Calculations on Cu2MnSiSe4 (I-42m, #121) (+1.6% biaxial strain in the (001) plane, other dimensions held) with r²SCAN (remark: without LO-TO splitting) yield a top zone-centre optical mode of 386 1/cm.
With rev-vdW-DF2, we obtain for CuAg (P4/nmm, #129) an average DOS within approximately ±0.2 eV of the Fermi level of 0.280 states/eV per atom.
Calculations on Fe5SiAs (P4/mmm, #123) (-2% biaxial strain in the (001) plane) with PBEsol (remark: without LO-TO splitting) yield a top zone-centre optical mode of 338 1/cm.
Calculations on CsVN2 (Fd-3m, #227) with r²SCAN yield a wavenumber of the lowest-lying optical phonon at the Brillouin zone centre (negative if imaginary) of 91.30 1/cm.
Calculations on AuAl (Pnma, #62) with SevenNet-0 (machine-learned potential) (remark: doubtful: it relaxed to a cell whose proportions differ from the given one's by over 8%) yield a formation enthalpy of -0.41 eV atom⁻¹. Experimentally, AuAl (phase not stated) has a formation enthalpy of -77.4 kJ/mol (assumed ordered).
With optB86b-vdW, we obtain for AcGaF6 (R-3m) (at 8 GPa) a calculated VBM–CBM gap of 6.41 eV.
With PBEsol, we obtain for TiWP (Pmmn) a wavenumber of the lowest-lying optical phonon at the Brillouin zone centre (negative if imaginary) of 74.85 1/cm, an e-ph coupling constant of 0.712 and a mean free path le of conduction electrons at 300 K of 2.640 nm.
Calculations on Pb2Sb2STe4 (R3m) with r²SCAN yield a hole effective mass mh* harmonically averaged over directions of 0.310 mₑ.
With MACE-MPA-0 (machine-learned potential), we obtain for GaScIn2N4 (Cm, #8) (+2% biaxial strain in the (100) plane) a V/N of 12.2 Å^3/atom.
Calculations on Be2STe (I-42d, #122) (+3.6% biaxial strain in the (001) plane) with PBEsol (remark: without LO-TO splitting) yield a top zone-centre optical mode of 562 1/cm.
Calculations on AlB2N2P (I-4m2, #119) (+1.5% uniaxial strain along [001]) with PBEsol yield an E_strain of 2.106 meV atom⁻¹ and a σ (uniaxial, tension positive) of 4.946 GPa.
With r²SCAN, we obtain for SrCaMg4Si2Sn2 (Amm2) a wavenumber of the lowest-lying optical phonon at the Brillouin zone centre (negative if imaginary) of 70.79 1/cm.